formula, symmetry, case, method, remark, result
(10-11)-oriented rhombohedral W6Cr7 surface, "R-3m, No. 166", 8.2 Å thick layer, r2SCAN, doubtful, DOS within ~0.2 eV of EF 1.048 states/eV per atom
(110)-oriented tetragonal CoNiCu surface, "I4mm, No. 107", 8.8 Å thick layer, r2SCAN, -, DOS within ~0.2 eV of EF 0.855 states/eV per atom; degree of spin polarisation around EF -64.46 %; highest spin moment of any atom 2.071 Bohr magnetons
(110)-oriented CsCl-type PdAl surface, -, 10.9 Å thick layer, LDA (VWN), -, DOS within ~0.2 eV of EF 0.363 states/eV per atom
NiB, Cmcm, "(001) surface, 10.4 Å film", r2SCAN, -, DOS within ~0.2 eV of EF 0.257 states/eV per atom
trigonal VS2, "P-3m1, No. 164", -, r2SCAN, -, DOS within ~0.2 eV of EF 0.674 states/eV per atom; mean magnitude of the group velocity on the Fermi surface 3.428 10⁵ m/s
(001)-oriented fcc In surface, -, 21.6 Å thick layer, PBEsol, doubtful, DOS within ~0.2 eV of EF 0.489 states/eV per atom
BiTaS2Se2, Cm, "sheet, 2 layers", LDA, -, DOS within ~0.2 eV of EF 0.237 states/eV per atom
(001)-oriented rock-salt HfN surface, -, 11.3 Å thick layer, PBEsol, -, DOS within ~0.2 eV of EF 0.316 states/eV per atom
(001)-oriented tetragonal LiAg surface, "I41/amd, No. 141", 6.0 Å thick layer, PBE+D4, doubtful, DOS within ~0.2 eV of EF 0.377 states/eV per atom
monoclinic Au3CuSn4, "C2/m, No. 12", -, PBE, -, DOS within ~0.2 eV of EF 0.345 states/eV per atom
2H-NbS2, -, "nanosheet, 2L", PBE+D3(BJ), -, DOS within ~0.2 eV of EF 0.851 states/eV per atom
cubic PtNiSi, "F-43m, No. 216", -, PBEsol, -, DOS within ~0.2 eV of EF 0.505 states/eV per atom; mean magnitude of the group velocity on the Fermi surface 5.627 10⁵ m/s